| Compound | Space group | Functional | Electronic permittivity |
|---|---|---|---|
| BaEr2ZnO5 | Pnma | B3LYP | 3.94 |